DFT results

rev-vdW-DF2 run on hydroxylated (101) face of α-cristobalite SiO2 with 4.9 OH nm⁻² present as single silanols, band of the bend of OH bonded to Si (mixed with the Si-O stretch of OH bonded to Si; the lower in wavenumber of 2 such; 3 modes per cell) at the reacting site after the step O-H* + Hf(OMe)4 → O-Hf(OMe)3* + MeOH, in-plane cell area of 1.6 nm² (remark: not checked against measurements; the product may have lower forms) finished: infrared intensity per cell for polarization perpendicular to the surface = 150 km/mol